Q: What does r²SCAN give for Bi<sub>2</sub>SeSI<sub>2</sub> (Pmc2<sub>1</sub>)?
A: The direction-averaged hole mass m<sub>h</sub> (harmonic mean) is 1.546 m_e.

Q: What does rev-vdW-DF2 give for an atomically thin sheet of 2H-tungsten disulfide (5 layers)?
A: The direction-averaged hole mass m<sub>h</sub> (harmonic mean) is 0.693 m_e.

Task: estimate the rSCAN result for Si<sub>3</sub>Ge<sub>2</sub>Sn (Cm) (remark: doubtful: the gap is so narrow that the bands may be inverted).
Answer: direction-averaged hole mass m<sub>h</sub> (harmonic mean) 0.135 m_e

Task: estimate the GGA-PBE result for InAlSc<sub>6</sub>N<sub>8</sub> (Pm).
Answer: direction-averaged hole mass m<sub>h</sub> (harmonic mean) 0.614 m_e and ΔH<sub>mix</sub> relative to Sc<sub>3</sub>InN<sub>4</sub> (P21/m) and Sc<sub>3</sub>AlN<sub>4</sub> (P21/m) 16.01 meV atom⁻¹

Q: What does GGA-PBE give for Al<sub>2</sub>In<sub>3</sub>AsP<sub>4</sub> (Cm)?
A: The direction-averaged hole mass m<sub>h</sub> (harmonic mean) is 0.427 m_e and the ΔH<sub>mix</sub> relative to In<sub>3</sub>Al<sub>2</sub>As<sub>5</sub> (Imm2) and In<sub>3</sub>Al<sub>2</sub>P<sub>5</sub> (Imm2) is 5.115 meV atom⁻¹.

Q: What does GGA-PBEsol give for Cs<sub>2</sub>FI (P4/mbm)?
A: The direction-averaged hole mass m<sub>h</sub> (harmonic mean) is 0.730 m_e, the G<sub>Hill</sub> is 6.21 GPa, the E<sub>Hill</sub> is 16.01 GPa, the elastic stiffness coefficient c<sub>11</sub> is 19.44 GPa and the elastic stiffness coefficient c<sub>12</sub> is 8.00 GPa.

Q: What does GGA-PBE give for Pd<sub>2</sub>Ba<sub>2</sub>LiNaH<sub>6</sub> (P-3m1)?
A: The direction-averaged hole mass m<sub>h</sub> (harmonic mean) is 0.570 m_e, the G<sub>Hill</sub> is 13.16 GPa, the E<sub>Hill</sub> is 35.24 GPa, the highest phonon frequency at q = 0 for the cell used in the calculation is 1450 1/cm, the ΔH<sub>mix</sub> relative to NaBaPdH<sub>3</sub> (P63/mmc) and LiBaPdH<sub>3</sub> (P63/mmc) is -0.073 meV atom⁻¹ and the Poisson's ratio (Voigt–Reuss–Hill average) is 0.339.

Task: estimate the PBE+D3(BJ) result for an atomically thin sheet of ScSbSeTe<sub>2</sub> (R3m) (1 layer).
Answer: direction-averaged hole mass m<sub>h</sub> (harmonic mean) 0.318 m_e